Simulation summary

ScBiO₃ (P1̄), Sc_Bi× center, 30-atom supercell
functional: r2SCAN
remark: doubtful: the cells may differ in a second way, such as a distortion that only some of them made, so their differences needn't come from the stated change
average outward relaxation of the first-neighbor shell around the defect: -0.165 Å
max. displacement of host atoms: 0.536 Å

CaAlB3O7 (Cmme), neutral Al-on-B antisite (site 2 of 2), 48-atom cell
functional: r2SCAN
average outward relaxation of the first-neighbor shell around the defect: 0.215 Å
max. displacement of host atoms: 0.272 Å

La₂Cr₂C₃ (C2/m), V_La× center, 28-atom supercell
functional: r2SCAN
average outward relaxation of the first-neighbor shell around the defect: -0.015 Å
max. displacement of host atoms: 0.473 Å

Nb2RuSi2 (C2/m), neutral Ru vacancy, 30-atom cell
functional: r2SCAN
average outward relaxation of the first-neighbor shell around the defect: -0.230 Å
max. displacement of host atoms: 0.240 Å